Simulation summary

compound & system & theory & remark & oxygen K-edge absorption threshold shift ΔE relative to the same atom in the absence of the defect [eV] & O K-edge XAS spectral centroid relative to that of the same atom in the absence of the defect [eV] \\
\hline
amorphous In-Ga-Zn oxide (In:Ga:Zn = 3:2:1) & O atom (of a hydroxyl; neighbours Zn at 2.03 Å (which has 4 O), In at 2.23 Å (5 O), In at 2.24 Å (6 O); H at 0.969 Å; 0.97 Å from the defect) at interstitial H (charge +1; as a hydroxyl; nearest metals Zn at 2.3 Å, In at 2.4 Å, In at 2.6 Å, In at 2.7 Å and In at 3.5 Å) & r2SCAN with a full core hole & such values missed their lab check; a learned potential made the glass & 2.16 & 0.82 \\
amorphous InGaZnO4 (cooled at 3 K/ps) & O atom (neighbours Ga at 1.88 Å (which has 4 O), Ga at 2.00 Å (5 O), In at 2.18 Å (5 O), In at 2.28 Å (5 O); 2.24 Å from the defect) at an O vacancy (charge 0; the missing O was bonded to 3 In; nearest metals In at 1.7 Å, In at 2.1 Å, In at 2.4 Å, Ga at 2.9 Å and Ga at 3.5 Å) & r2SCAN with half a core hole & such values missed their lab check; a learned potential made the glass & -0.84 & -0.50 \\
amorphous gallium zinc oxide with an atomic Ga:Zn ratio of 1:1 & O atom (of a hydroxyl; neighbours Ga at 1.98 Å (which has 5 O), Zn at 2.08 Å (5 O), Zn at 2.25 Å (5 O); H at 0.983 Å; 0.98 Å from the defect) at interstitial H (charge +1; as a hydroxyl; nearest metals Zn at 2.5 Å, Ga at 2.5 Å, Zn at 2.5 Å, Zn at 2.6 Å and Ga at 2.8 Å) & r2SCAN with half a core hole & such values missed their lab check; a learned potential made the glass; includes a lasting rearrangement of the glass & 1.57 & 1.12 \\
a-In–Ga–Zn–O with cation ratio In:Ga:Zn = 1:1:2 & O atom (neighbours Ga at 1.83 Å (which has 4 O), Zn at 1.92 Å (4 O), Zn at 1.92 Å (4 O); 3.45 Å from the defect) at an O vacancy (charge +2; the missing O was bonded to 4 Zn; nearest metals Zn at 2.2 Å, Zn at 2.5 Å, Zn at 2.6 Å, Ga at 3.3 Å and Ga at 3.6 Å) & r2SCAN with a full core hole & such values missed their lab check; a learned potential made the glass & -0.57 & 0.20 \\